Eu2ThO4Se (P4/mmm) / r2SCAN (remark: the magnetic order is undecided) / max. atomic moment 6.06 μ_B / saturation magnetization 1.00 T / absolute value of the spin polarization at EF 100 %
BaMo4As2 (Cmmm) / r2SCAN (remark: the magnetic order is undecided) / max. atomic moment 0.14 μ_B / saturation magnetization 0.02 T / absolute value of the spin polarization at EF 1 % / energetic preference for ferromagnetism over the lowest-lying alternative ordering 2 meV per magnetic atom
YFe2B2 (I4/mmm) / r2SCAN (remark: the magnetic order is undecided) / max. atomic moment 1.71 μ_B / saturation magnetization 0.58 T / absolute value of the spin polarization at EF 4 % / energetic preference for ferromagnetism over the lowest-lying alternative ordering 0.0 meV per magnetic atom
FeRu3Si4 (P4/mmm) / r2SCAN (remark: the magnetic order is undecided) / max. atomic moment 0.71 μ_B / saturation magnetization 0.06 T / absolute value of the spin polarization at EF 27 % / energetic preference for ferromagnetism over the lowest-lying alternative ordering 1 meV per magnetic atom